compound & case & functional & remark & ground-state spin multiplicity \\
\hline
gaseous Cp⁺ & cation of: cyclopentadienyl radical & ωB97M-V//ωB97X-D3(BJ) & - & 3 \\
gaseous NI⁺ & cation of: nitrogen monoiodide & ωB97M-V//ωB97X-D3(BJ) & spin-contaminated & 2 \\
gaseous Ir(C5Me5)(CO)2 & - & ωB97M-V//PBE0-D3(BJ) & - & 1 \\
gaseous SbEt⁻ & anion of: ethylantimony & ωB97M-V//ωB97X-D3(BJ) & - & 2 \\
gaseous ReI2 & - & ωB97M-V//PBE0-D3(BJ) & - & 6 \\
gaseous BCl2 & - & ωB97M-V//ωB97X-D3(BJ) & - & 2 \\
gaseous Rh(cod)Cp & cod: 1,5-cyclooctadiene & ωB97M-V//PBE0-D3(BJ) & - & 1 \\
gaseous PtI4⁺ & rearranged, cation of: platinum tetraiodide & ωB97M-V//ωB97X-D3(BJ) & - & 2 \\
gaseous NiPr⁺ & rearranged, cation of: isopropylnitrene & ωB97M-V//ωB97X-D3(BJ) & - & 2 \\
gaseous RuH(PF3)3⁺ & cation of: hydridotris(trifluorophosphine)ruthenium & ωB97M-V//ωB97X-D3(BJ) & - & 1 \\
gaseous Re(O)Me⁺ & cation of: methyloxorhenium & ωB97M-V//ωB97X-D3(BJ) & a ground state's spin is unsure & 4 \\
gaseous Ir(MeCp)⁺ & cation of: (methylcyclopentadienyl)iridium & ωB97M-V//ωB97X-D3(BJ) & - & 2 \\
gaseous Ge(OEt)2 & - & ωB97M-V//PBE0-D3(BJ) & - & 1 \\
gaseous MoCp2(NH2)⁺ & cation of: amidobis(cyclopentadienyl)molybdenum & ωB97M-V//ωB97X-D3(BJ) & - & 1 \\
gaseous HfCp2F⁺ & cation of: bis(cyclopentadienyl)fluorohafnium & ωB97M-V//ωB97X-D3(BJ) & - & 1 \\
gaseous Ir(CO)⁺ & cation of: carbonyliridium & ωB97M-V//ωB97X-D3(BJ) & - & 3 \\